Computed values

When SiC (polytype 4H, dopant Al, dopant concentration 10^17.8/cm³, growth temp. 1500 °C, anion share 1) is calculated with r2SCAN, the decimal logarithm of the hole number density per cubic centimetre is 17.31 and the supersaturation Δμ is -1.34 eV. When WS2 grown in a hydrogen ambient (10^−3.5 bar, 1000 °C, anion share 0.8) with Ta at a doping level of 10^20.6 cm⁻³ and given a post-growth anneal at 425 °C is calculated with HSE06 defect energies with mass action (remark: hydrogen from H2 or its compound with the anion, whichever gives it the lower chemical potential), the decimal logarithm of the hole number density per cubic centimetre is 20.60, the log10 concentration at the solubility limit (at./cm³) is 20.68 and the supersaturation Δμ is -0.0560 eV.